the gas-phase ligand-exchange reaction TaBr5 + SiCl4 → TaBr4Cl + SiBrCl3 was studied in PW6B95-D3(BJ)//ωB97X-D3(BJ) (remark: not checked against measurements), where its activation enthalpy at 298 K relative to the separated reactants on the singlet surface equals 80.5 kJ mol⁻¹. Within r2SCAN-D4//ωB97X-D3(BJ) (ωB97X-V for some structures), the gas-phase oxidative addition Ru(cymene) + NH3 → RuH(cymene)(NH2) (cymene: p-cymene) (remark: the same calculation in ωB97M-V missed its lab check on activation energies) is found to have an activation enthalpy at 298 K relative to the separated reactants on the singlet surface of -11.1 kJ mol⁻¹. Within ωB97M-V//ωB97X-D3(BJ), the gas-phase protolysis RuCp2 + HCl → RuCpCl + CpH (remark: this method missed its lab check on activation energies; the saddle lies below the separated products) is found to have an activation enthalpy at 298 K relative to the separated reactants on the singlet surface of 156.3 kJ mol⁻¹. the gas-phase reaction ZnH(OEt) → ZnH(OH) + C2H4 was studied in r2SCAN-D4//PBE0-D3(BJ) (remark: not checked against measurements), where its one-step activation enthalpy at 298 K equals 238.7 kJ mol⁻¹. Within ωB97M(2)//PBE0-D3(BJ), the gas-phase reaction Ti(C5Me5)(OMe)3 + HF → Ti(C5Me5)F(OMe)2 + MeOH (remark: not checked against measurements; the reactants first form a complex; the barrier from the reactants' complex may be much higher) is found to have an enthalpy of activation, ΔH‡, at T = 298 K for a single step, with separated reactants as the zero of enthalpy of -26.6 kJ mol⁻¹. Within CCSD(T)//PBE0-D3(BJ), the gas-phase reaction InH2(NEtMe) → InH3 + MeN=CHMe (remark: not checked against measurements) is found to have a one-step activation enthalpy at 298 K of 130.0 kJ mol⁻¹. the gas-phase reaction MoOF4 + Si(NH2)4 → Mo(NHSi(NH2)3)(OH)F4 (second reactant: a molecular model of an amino group; surface modeled: silicon nitride) was studied in r2SCAN-D4//ωB97X-D3(BJ) (remark: not checked against measurements; another of the model's groups binds in the highest saddle, which may lie too low; part of the path wasn't followed, so the barrier may be higher), where its activation enthalpy at 298 K relative to the separated reactants on the singlet surface equals 62.7 kJ mol⁻¹. the gas-phase reaction Al(NHtBu)3 → Al(NH2)(NHtBu)2 + Me2C=CH2 was studied in ωB97M(2)//PBE0-D3(BJ) (remark: not checked against measurements), where its one-step activation enthalpy at 298 K equals 278.9 kJ mol⁻¹. Within PBE0-D3(BJ)//ωB97X-D3(BJ), the homogeneous gas reaction MoOCl3 + CH3OH → Mo(CH3O)(OH)Cl3 (addition route) (remark: not checked against measurements) is found to have an enthalpy barrier at 298 K with respect to the free reactants on the doublet potential energy surface of 55.6 kJ mol⁻¹. the gas-phase reaction SiCl3(O2CH) → SiHCl3 + CO2 was studied in ωB97M(2)//PBE0-D3(BJ) (remark: not checked against measurements), where its one-step activation enthalpy at 298 K equals 240.2 kJ mol⁻¹. Within r2SCAN+rVV10//PBE0-D3(BJ), the gas-phase reaction CH3NHCH2CH2N(CH3)CH3 → CH3N(CH3)CH2CH2NCH2 + H2 (remark: the same calculation in ωB97M-V missed its lab check on main-group barriers) is found to have a ΔH‡(298 K), single step of 260.0 kJ mol⁻¹. the gas-phase reaction Zn(NHMe)2 → ZnH(NHMe) + HN=CH2 was studied in ωB97M-V//PBE0-D3(BJ) (remark: not checked against measurements), where its one-step activation enthalpy at 298 K equals 179.3 kJ mol⁻¹, its one-step Gibbs energy of the transition state relative to the reactants at 298 K and 1 bar equals 183 kJ mol⁻¹, its one-step Gibbs energy of the transition state relative to the reactants at 500 K and 1 bar equals 185 kJ mol⁻¹ and its one-step Gibbs energy of the transition state relative to the reactants at 700 K and 1 bar equals 186 kJ mol⁻¹. Within r2SCAN-D4//ωB97X-D3(BJ), the gas-phase reaction HfCpCl3 + Si(OH)(CH3)(OSiH3)2 → Hf(OSi(CH3)(OSiH3)2)CpCl2 + HCl (second reactant: a molecular model of a silanol beside a methyl; surface modeled: a low-k organosilicate) (remark: not checked against measurements; the saddle lies below the separated products) is found to have an activation enthalpy at 298 K relative to the separated reactants on the singlet surface of -12.7 kJ mol⁻¹. Within PW6B95-D3(BJ)//ωB97X-D3(BJ), the gas-phase reaction HN(CH3)2 + cyclo[NHSiH2NHSiH2] → CH3N(CH3)SiH2NHSiH2NH2 (second reactant: a molecular model of a silazane ring of two Si; surface modeled: silicon nitride) (remark: not checked against measurements; a structure keeps a stray imaginary mode) is found to have an activation enthalpy at 298 K relative to the separated reactants on the singlet surface of 39.0 kJ mol⁻¹. Within PW6B95-D3(BJ)//ωB97X-D3(BJ), the gas-phase abstraction BBr3 + SiH3 → BBr2 + SiH3Br (remark: the same calculation in ωB97M-V missed its lab check on activation energies; the saddle lies below the separated products) is found to have an enthalpy barrier at 298 K with respect to the free reactants on the doublet potential energy surface of 16.5 kJ mol⁻¹. the gas-phase reaction AlMe2(NiPr2) → AlHMe2 + iPrN=CMe2 was studied in r2SCAN-D4//PBE0-D3(BJ) (remark: not checked against measurements; the saddle lies below the separated products), where its one-step activation enthalpy at 298 K equals 110.9 kJ mol⁻¹. Within optB88-vdW//PBE0-D3(BJ), the gas-phase reaction SiH3OCH(CH3)2 → SiHOCH(CH3)2 + H2 (remark: the same calculation in ωB97M-V missed its lab check on main-group barriers) is found to have a ΔH‡(298 K), single step of 236.6 kJ mol⁻¹. the silyl-transfer reaction TaF5 + SiHCl3 → Ta(SiCl3)F4 + HF in the gas phase was studied in ωB97M-V//ωB97X-D3(BJ) (remark: not checked against measurements; the saddle lies below the separated products), where its activation enthalpy at 298 K relative to the separated reactants on the singlet surface equals 174.9 kJ mol⁻¹. the gas-phase reaction RuCl3 + SiH4 → RuHCl2 + SiH3Cl was studied in r2SCAN-D4//PBE0-D3(BJ) (remark: not checked against measurements; the reactants first form a complex; oxidative addition wasn't searched), where its enthalpy of activation, ΔH‡, at T = 298 K for a single step, with separated reactants as the zero of enthalpy equals -32.0 kJ mol⁻¹. the gas-phase reaction W(NtBu)2(NMe2)2 → W(NtBu)2H(NMe2) + MeN=CH2 was studied in r2SCAN-D4//PBE0-D3(BJ) (remark: not checked against measurements), where its one-step activation enthalpy at 298 K equals 201.0 kJ mol⁻¹. Within ωB97M-V//PBE0-D3(BJ) in PySCF, the gas-phase reaction SbH2Et → SbH + C2H6 (remark: not checked against measurements; the products need a change of spin) is found to have a one-step activation enthalpy at 298 K of 179.6 kJ mol⁻¹. Within r2SCAN-D4//ωB97X-D3(BJ), the gas-phase oxidative addition Ir(MeCp) + CH3OH → IrH(CH3O)(MeCp) (remark: the same calculation in ωB97M-V missed its lab check on activation energies; strong spin-orbit coupling is left out) is found to have a ΔH‡(298 K) relative to separated reactants on the triplet surface of -70.9 kJ mol⁻¹. Within CCSD(T)//PBE0-D3(BJ), the gas-phase reaction GeCl3(OMe) → GeHCl3 + HCHO (remark: not checked against measurements) is found to have a one-step activation enthalpy at 298 K of 301.0 kJ mol⁻¹. Within ωB97M-V//ωB97X-D3(BJ), the gas-phase reaction Si(CH3)3(NHSi(CH3)3) + SiH(OSiH3)3 → Si(CH3)3(Si(OSiH3)3) + Si(CH3)3(NH2) (second reactant: a molecular model of a hydride; surface modeled: silica) (remark: not checked against measurements) is found to have an activation enthalpy at 298 K relative to the separated reactants on the singlet surface of 215.5 kJ mol⁻¹.